First-principles data

| compound | space group | theory | result |
|---|---|---|---|
| MnPd₅Ag₂ | I4/mmm | r²SCAN | electric field gradient Vzz at Mn -0.21 ×10²¹ V/m²; asymmetry parameter η of the Mn EFG tensor 0.00; magnitude of the Mn quadrupole coupling constant 1.71 MHz; highest NQR transition frequency for Mn 0.514 MHz; electric field gradient Vzz at Ag -1.29 ×10²¹ V/m²; asymmetry parameter η of the Ag EFG tensor 0.00 |
| HfNbO₄ | Cmmm | r²SCAN | ∂Eg/∂p -4.7 meV/GPa; calculated band gap volume deformation potential 1.07 eV; calculated direct-gap volume deformation potential aV -0.03 eV; normalized volume derivative of the magnetic moment, (V/M)(dM/dV) 0.37; K 227 GPa |